DFT results

Q: What does hybrid DFT (HSE06) give for TiGeO3 in R-3?
A: The calculated direct band gap is 2.46 eV and the calculated band gap including spin-orbit coupling is 1.99 eV.

Task: estimate the hybrid DFT (HSE06) result for BaLaCu2O4 in Cmmm.
Answer: calculated direct band gap 2.99 eV, calculated density 6.20 g cm⁻³ and energy relative to competing phases 33 meV atom⁻¹

Task: estimate the DFT (r2SCAN) result for TiV6Ga in F4132.
Answer: volume 14.0 Å3/atom

When Mg3N2 (cubic, Ia-3) is measured, the formation enthalpy is -461 kJ/mol.
Task: estimate the DFT (r2SCAN) result for Mg3N2 in P63/mmc (spin polarization neglected).
Answer: formation enthalpy -0.85 eV/atom

Q: What does r2SCAN+U give for Sr2ZnCoO4 in P3121?
A: The calculated density is 4.95 g cm⁻³ and the energy relative to competing phases is 37 meV atom⁻¹.

Task: estimate the DFT (r2SCAN) result for NiAl3SiN5 in P-421m.
Answer: net magnetic moment μ 0.00 μB/atom

Q: What does r2SCAN+rVV10 give for Sc2Ge2Te5 in P1?
A: The formation enthalpy is -0.81 eV/atom.

Q: What does hybrid DFT (HSE06) give for CrGeV2O6 in R3?
A: The calculated direct band gap is 1.61 eV.

Task: estimate the hybrid DFT (HSE06) result for CsFeSiO4 in Imm2.
Answer: calculated direct band gap 4.86 eV

Task: estimate the DFT (r2SCAN) result for Ga4O3 in C2/m.
Answer: calculated density 5.86 g cm⁻³, energy relative to competing phases 89 meV atom⁻¹, cohesive energy 4.27 eV/atom and total DOS at the Fermi energy 0.11 per eV per atom

Q: What does DFT (r2SCAN) give for ScFe3Rh4 in Im-3m?
A: The formation enthalpy is -0.42 eV/atom.

Task: estimate the r2SCAN+rVV10 result for Al2GeSiTe6 in R3.
Answer: calculated density 5.24 g cm⁻³, energy relative to competing phases 104 meV atom⁻¹, cohesive energy 3.35 eV/atom and total DOS at the Fermi energy 0.16 per eV per atom